Cs2 Ni1 S1 Te2 [P-1] by r²SCAN+rVV10 → bulk modulus 22 GPa
(131)-oriented Ge2 Hf1 surface [Cmcm] by r2SCAN meta-GGA → work function 4.39 eV
O7 P2 Zn2 [C2/c], face: (1 0 -1), atoms: as cut by a search for surface states (r²SCAN) → theoretical part of the gap that surface states fill 3.69 eV, theoretical reach of filled surface states into the gap 2.95 eV, theoretical reach of empty surface states into the gap 0.75 eV
B1 Li1 Si1 [Pnma] by r2SCAN meta-GGA → shear modulus 84 GPa, Young's modulus 197 GPa
RuIrTe4 [P21/c], (001) surface by r²SCAN+rVV10 → surface energy 0.89 J/m²
Bi7 O32 Tl1 V8 [P2] by r2SCAN meta-GGA → formation energy -2.06 eV per atom
Cs3PbLa4Ta5O21 [P1] by r2SCAN meta-GGA → bulk modulus 37 GPa
As1 Cu1 Ra4 S3 [P63/mmc] by r2SCAN meta-GGA → theoretical band gap 0.76 eV
As1 Li1 Na2 [P63/mmc] by HSE06 hybrid DFT → theoretical least direct gap 1.12 eV, theoretical band gap with spin-orbit coupling 1.03 eV, density 2.46 g/cm³, energy above competing phases 1 meV/atom
La1 Lu1 O3 [R-3] by HSE06 hybrid DFT → theoretical band gap 4.92 eV; vs lab value: La1 Lu1 O3 (perovskite, Pnma): optical gap 5.6 eV
BaPdPt2 [P63/mmc] by r2SCAN meta-GGA → density 12.99 g/cm³, energy above competing phases 5 meV/atom, cohesive energy 5.06 eV/atom, states at Fermi level 0.65 per eV per atom
BaTe [Pm-3m] by r²SCAN+rVV10 → density 5.89 g/cm³, energy above competing phases 140 meV/atom, cohesive energy 4.34 eV/atom; vs lab value: BaTe (Fm-3m): density 5.13 g/cm³ (298 K), cohesive energy 707 kJ/mol, or 3.66 eV per atom (heats of formation)
Be1 O4 Zn3 [Pmn21] by r2SCAN meta-GGA → volume 10.3 Å³ per atom
Ti2VN3 [C2/m], (131) surface by r2SCAN meta-GGA → surface energy 1.49 J/m²
Al7 Ni6 Ru2 Si2 [P-3m1] by r2SCAN meta-GGA → formation energy -0.59 eV per atom
Bi18 Gd1 Sb5 Se36 [Pm] by r²SCAN+rVV10 (remark: the magnetic order is undecided) → largest atomic moment 6.99 μB
O9 Si4 Sr1 [P321] by r2SCAN meta-GGA → formation energy -3.06 eV per atom
RhInSn2 [Cmce] by r2SCAN meta-GGA → volume 22.2 Å³ per atom
Cu10 Mn2 S13 Sb4 [I-42m] by HSE06 hybrid DFT → magnetic moment 0.00 μB per atom
Bi4 C6 Cs2 Ta2 Zr7 [R-3] by r2SCAN meta-GGA → density 7.72 g/cm³, energy above competing phases 54 meV/atom, cohesive energy 6.09 eV/atom, states at Fermi level 0.33 per eV per atom
B8 Pb2 Sc2 Zr3 [P-3m1] by r2SCAN meta-GGA → theoretical band gap 0.00 eV
(123)-oriented Cs1 N4 Ta1 W1 surface [I-4] by r²SCAN+rVV10 (remark: may be polar) → surface energy 1.56 J/m²
Ca2 Cu3 O6 Ta1 [C2/m] by HSE06 hybrid DFT → theoretical band gap 3.32 eV
Ga4 Sn3 Ti10 [Pmma], nitrogen interstitial by r2SCAN meta-GGA → binding energy of one added N atom 4.08 eV, volume that one added N atom takes up -1.8 Å³, change of the cell's net moment with one N atom added 0.10 μB